DFT results

## WMoTe4 (Pmn21)
PBE+D3(BJ) results
lattice parameter a: 3.485 Å
unit-cell parameter b: 6.295 Å
lattice parameter c: 13.40 Å
theoretical density: 8.923 g cm⁻³
⟨d_NN⟩: 2.737 Å
average interlayer distance d: 6.702 Å

## monoclinic Cr₅Te₈ (C2/m, #12), neutral native chromium interstitial (Crᵢ), simulation box of 26 atoms
PBEsol results
largest displacement of a host atom: 0.095 Å

## TlGaTeSe (Ama2)
PBEsol results
calculated widest gap in the density of states around E_F: 0.275 eV
calculated ε(lowest unoccupied) − ε(highest occupied): 0.275 eV

## MoO₄W (P6̄m2, #187), chlorine on the oxygen site (Cl_O) (next to 3 W), 25% Cl-doped
PBE+D3(BJ) results
remark: doubtful
total spin moment per cell: 0.158 μB
maximum spin magnetic moment on a single atom: 0.073 μB